Calculated properties

compound  symmetry  system  functional  result
Zn₃CoMg₂  R3̄m  -  r2SCAN+rVV10  V/N 14.7 Å³ per atom
AlSrBa₂O  P4/mmm  on the lattice of Ba2SrInO  GGA-PBEsol  mean density of states in a window of roughly ±0.2 eV centred on E_F 0.739 states/eV per atom; G_Hill 21.31 GPa; E_Hill 53.19 GPa; C11 59.45 GPa; C12 14.56 GPa; C13 27.49 GPa
Cu8Al  I4/mmm  -  GGA-PBEsol  lowest optical phonon frequency at Γ (imaginary shown as negative) 143.6 1/cm
Zn₃Hg₂S₂Te₃  R3m  -1.5% uniaxial strain along [1-100]  Stillinger-Weber (force field)  strain-induced change in total energy 1.258 meV per atom; longitudinal stress in uniaxial tension (+) or compression (−) -0.998 GPa